| formula | case | method | remark | result |
|---|---|---|---|---|
| thermal ALD of MoSi2 on Si-terminated hexagonal MoSi2(10-11) from MoOCl4, then SiH4 | doses: 10 Pa for 2 s then 100 Pa for 10 s, with 5 s purges | a mean-field microkinetic model on r²SCAN+rVV10//rev-vdW-DF2 (worse than guessing on published processes) | this model missed its lab check; some by-products' volatility is assumed; saturation is unsure, as dense layers rebuild the surface; no growth of MoSi2, with solid SiO2 favoured; that may be false, as this functional puts deposition too far uphill; the amount may depend on the film's assumed reach | net Mo growth per cycle (200 °C) 0.00 atoms/nm²; net Si growth per cycle (200 °C) 0.00 atoms/nm²; net Mo growth per cycle (300 °C) -0.034 atoms/nm²; net Si growth per cycle (300 °C) -0.067 atoms/nm² |
| molybdenum thermal ALD on the Mo(110) surface by alternating Mo(C6H6)2 and H2O2 pulses | doses: 10 Pa for 2 s then 100 Pa for 10 s, with 5 s purges | a mean-field microkinetic model on RPBE//rev-vdW-DF2 (worse than guessing on published processes) | this model missed its lab check; the model has no sink for the precursor's carbon, so any that stays limits growth; saturation is unsure, as dense layers rebuild the surface; no growth of Mo, with solid Mo4O11 favoured; that may be false, as this functional puts deposition too far uphill; the lack of growth may be false, as a ligand can't leave in the model | net Mo growth per cycle (200 °C) 0.00 atoms/nm² |
| thermal atomic layer deposition of Mo5Si3 from MoCl4 followed by SiH4 on the Si-terminated Mo5Si3(110) surface | doses: 10 Pa for 2 s then 100 Pa for 10 s, with 5 s purges | a mean-field microkinetic model on r²SCAN+rVV10//rev-vdW-DF2 (worse than guessing on published processes) | this model missed its lab check; some by-products' volatility is assumed; self-limited growth, off the film's composition; the outcome rests on a by-product's vapour pressure, which is very unsure | net Mo growth per cycle (400 °C) 1.5 atoms/nm²; net Si growth per cycle (400 °C) 2.9 atoms/nm² |